Computed values

| Compound | Theory | Remark | Result |
|---|---|---|---|
| Mo(111) with adsorbed CH3CHCH2 | r2SCAN+rVV10//rev-vdW-DF2 | the same calculation in rev-vdW-DF2 missed its lab check on binding energies | harmonic free energy of adsorption at 10 Pa and 200 °C -0.51 eV; harmonic free energy of adsorption at 10 Pa and 300 °C -0.24 eV; harmonic free energy of adsorption at 10 Pa and 400 °C 0.02 eV |
| the gas-phase dissociative ionization e⁻ + SeMe(iPr) → Se(iPr)⁺ + CH3 + 2 e⁻ | r2SCAN-D4//ωB97X-D3(BJ) | not checked against measurements | thermodynamic threshold (T = 0 K) 10.92 eV |